First-principles data

| Crystal | Symmetry | Theory | Hole conductivity effective mass (directional harmonic mean) [m0] |
|---|---|---|---|
| MoSeTe | Pmma | PBE+D3(BJ) | 1.541 |